Simulation summary

crystal	symmetry	system	functional	remark	effective mass of electrons [m_e]
SnSi5C6	P3m1	-	PW91	-	0.42
Na3AsSe3	#161	on the lattice of Ag3AsSe3	DFT (r2SCAN)	-	0.94
calcium tellurate (CaTeO4)	#63	-	DFT (PBEsol)	-	0.48
Sr2AlNbO6	P4/mmm	-	r2SCAN+rVV10	doubtful	0.44
trigonal potassium hexafluorogermanate	-	-1.5% uniaxial strain along [0001]	DFT (r2SCAN)	-	0.69
Mg6ZnS7	#166	-	DFT (PBEsol)	-	0.41
HfSn3O8	#12	-	DFT (PBE)	-	0.27
ScAl3O6	#8	-	DFT (PBEsol)	doubtful	1.61
ZrSn3S8	P-3m1	-	r2SCAN+rVV10	-	0.56
PbSrTi2O6	#99	on the lattice of BaSrTi2O6	DFT (PBEsol)	doubtful	0.72
SnGe3O8	#12	-	DFT (PBEsol)	-	0.21
WMoSSe3	#156	+1.5% shear strain between [1-100] and [11-20]	DFT (PBE)	doubtful	0.54
PbSnO2	Cmc21	at 1.5 GPa	DFT (LDA)	doubtful: the k-points may have missed a band edge, or a crossing of bands	0.26
nitratine (sodium nitrate)	-	+1.5% biaxial strain in the (11-20) plane	DFT (LDA)	-	2.40
AlB3N4	#160	-	GFN1-xTB (tight binding)	-	2.08
Sr3Ti2SnO9	#123	-2.4% uniaxial strain along [100]	DFT (PBE)	-	0.63
Ba2CaTi3O9	#164	on the lattice of Ba2SrTi3O9	DFT (r2SCAN)	-	0.63
ScAlN2	#156	-	LAK	doubtful	1.21
Sr3ReH7	#194	+3% uniaxial strain along [0001]	RPBE	-	1.06
BN	P-6m2	+4.5% biaxial strain in the (0001) plane	DFT (LDA)	-	0.91
KLiTe	#129	+3% biaxial strain in the (001) plane	WC	-	0.24
ScIn2AlO6	#187	-	r2SCAN+rVV10	-	0.30
Y2CdSe4	#227	-	DFT (LDA)	-	0.13
GeSiN2O	P21	-1.2% biaxial strain in the (001) plane	DFT (PBE)	-	0.43